Simulation summary

- antiparallel bilayer of Bi2Se3 with its upper layer shifted 1/6 of the cell's long diagonal from AbCaB BaCbA stacking, sites lettered from the bottom, anions in capitals, AbCaB CbAcB is at 1/3: r2SCAN+rVV10 (remark: not checked against measurements) energy relative to AbCaB CbAcB stacking 75.17 meV per unit cell, perpendicular distance between facing atomic planes of neighbouring layers 3.385 angstrom, Δφ (electrostatic potential in vacuum, above minus below) 0.6 mV